Simulation summary

r2SCAN+U predicts that Ni3Cr2Sb(PO4)6 (R3) has a stiffness matrix element C15 of -1.2 GPa.
DFT (r2SCAN) gives Y3Sc2Mg (P4/mmm) a net magnetic moment μ of 0.01 μ_B/atom.
DFT (r2SCAN) gives MgPtGa (P6_3/mmc) an unscreened intraband plasma energy of 7.37 eV, a minimum Drude plasma frequency over polarization directions of 6.82 eV, a lowest plasmon energy of 15.19 eV, a localized surface plasmon resonance quality factor −ε1/ε2 at 633 nm of 1.5, a solar energy absorption of an opaque layer of 25 % and a T_vis of a 10 nm film of 38 %.
r2SCAN+rVV10 predicts that NaYTeSe (R3m) has an average volume per atom of 28.0 A^3/atom.